Calculated properties

| crystal | case | theory | remark | most stable charge state for E$_{F}$ at the valence band maximum of monolayer WSe$_{2}$ [e] | most stable charge state for E$_{F}$ at the CBM of single-layer WSe$_{2}$ [e] |
|---|---|---|---|---|---|
| Se vacancy with added H near the interface of amorphous HfO2 on monolayer WSe2 | located in the single layer of WSe$_{2}$, 1.6 Å off interface #1 | r²SCAN+rVV10 | one site in one model; shallow levels aren't counted; the passivant doesn't stay bonded at the defect; its depth differs with its charge | 1 | -1 |